Simulation summary

r²SCAN+rVV10 predicts that monoclinic In$_3$AsSe$_3$ [No. 8] has a per-axis rms displacement of In atoms from equilibrium at 0 K of 0.044 Å, a per-axis rms displacement of As atoms from equilibrium at 0 K of 0.044 Å and a per-axis rms displacement of Se atoms from equilibrium at 0 K of 0.049 Å.

r²SCAN + spin-orbit coupling gives positive charge carriers (holes) in orthorhombic Ba$_2$BiSbS$_5$ [No. 36] (remark: The undoped crystal's own electrons and holes change the coefficient by 10 μV/K or more up to 10²⁰ per cm³ at 300 K, up to 10²⁰ at 600 K and up to 10²⁰ at 900 K, and the second set's often at heavier doping and lower temperature too. Those values hang on the gap, and on giving electrons and holes the same relaxation time. r2SCAN can close a real gap. HSE06 gives these bands a gap of 0.22 eV) a thermopower S with 1e+21 carriers/cm³ at 900 K of 44 uV/K.

r²SCAN + spin-orbit coupling gives electron carriers in orthorhombic barium orthosilicate a maximum power factor per unit relaxation time (PF/τ) at 300 K of 5.7 ×10¹⁰ W/(m K² s), a maximum power factor per unit relaxation time (PF/τ) at 600 K of 21 ×10¹⁰ W/(m K² s) and a maximum power factor per unit relaxation time (PF/τ) at 900 K of 38 ×10¹⁰ W/(m K² s).

r2SCAN predicts that rhombohedral CrSnO$_2$ [No. 166] has an asymptotic Curie temperature of 10 K.

r2SCAN predicts that Au-197 Mossbauer data on orthorhombic Ti$_6$AuGa$_5$ [No. 71] has a ΔE$_Q$(Au) of -2.55 mm/s, an electric field gradient V$_{zz}$ at Au of -24.0 ×10²¹ V/m² and an EFG asymmetry parameter η at the Au site of 0.09.

r2SCAN gives monoclinic MnPdRuO$_6$ [No. 15] a magnetic ordering (Curie) temperature of 244 K, a mean-field estimate of the ordering temperature of 360 K, a magnon energy bandwidth of 74 meV, a spin wave stiffness D of 718 meV Å² and an A$_{exch}$ of 3.0 pJ/m.

r²SCAN+rVV10 gives rhombohedral BaSrPtGe [No. 160] an electric field gradient V$_{zz}$ at Pt of 32.1 ×10²¹ V/m² and an EFG asymmetry parameter η at the Pt site of 0.00.

r2SCAN predicts that Sr3PdIrO6 [C2/c] has an electric field gradient V$_{zz}$ at Ir of -25.3 ×10²¹ V/m², an EFG asymmetry parameter η at the Ir site of 0.78, a size of the Ir NMR quadrupolar coupling C$_Q$ of 500 MHz and a highest-frequency Ir NQR line of 274 MHz.

r2SCAN gives LiCeZr2N4 [Cmcm] an electron occupation of the 2p subshell per nitrogen atom of 4.2 and a DOS-weighted average of E − E$_F$ over occupied N 2p states of -3.56 eV.

r²SCAN with HSE06 band edges predicts that a Hf dopant on a Nb site (Hf$_\text{Nb}$) in ζ-niobium pentoxide (growth conditions giving the lowest defect formation energy) (remark: further charges may be stable) has a formation energy (charge -1, Fermi level at VBM) of 3.03 eV.

r²SCAN + spin-orbit coupling predicts that tetragonal V$_2$FeNi$_9$ [No. 123] has a Fe orbital moment for magnetization along the c axis of 0.056 Bohr magnetons and an orbital moment of Fe for a-axis magnetisation of 0.054 Bohr magnetons.

r2SCAN gives orthorhombic Y$_3$IrAg [No. 69] an electric field gradient V$_{zz}$ at Ir of 6.44 ×10²¹ V/m², an EFG asymmetry parameter η at the Ir site of 0.79, a size of the Ir NMR quadrupolar coupling C$_Q$ of 127 MHz and a highest-frequency Ir NQR line of 69.8 MHz.

HSE06 + spin-orbit coupling predicts that positive charge carriers (holes) in tetragonal AgCu$_2$PS$_4$ [No. 121] has a thermopower S with 1e+18 carriers/cm³ at 900 K of 818 uV/K, a thermopower S with 1e+19 carriers/cm³ at 900 K of 620 uV/K, a thermopower S with 1e+20 carriers/cm³ at 900 K of 421 uV/K and a thermopower S with 1e+21 carriers/cm³ at 900 K of 224 uV/K.

r2SCAN gives tetragonal Rh$_4$Pt$_2$In$_2$B [No. 139] an electric field gradient V$_{zz}$ at Pt of -10.8 ×10²¹ V/m² and an EFG asymmetry parameter η at the Pt site of 0.00.

r2SCAN gives monoclinic K$_2$TlNp$_2$O$_7$ [No. 9] a nearest-neighbour bond length d(Np–O) of 1.91 Å, a nearest-neighbour bond length d(K–O) of 2.65 Å and a nearest-neighbour bond length d(Tl–O) of 3.04 Å.

r²SCAN+U predicts that orthorhombic Sr(VO)$_2$(PO$_4$)$_2$ [No. 43] has an rms displacement of P along the a axis at 298 K of 0.064 Å, a P rms displacement from equilibrium along b, ⟨u_b²⟩^(1/2), at 298 K of 0.058 Å, an rms vibrational amplitude of phosphorus in the c direction at 298 K of 0.061 Å, an rms displacement of O along the a axis at 298 K of 0.083 Å, an O rms displacement from equilibrium along b, ⟨u_b²⟩^(1/2), at 298 K of 0.081 Å and an rms vibrational amplitude of oxygen in the c direction at 298 K of 0.084 Å.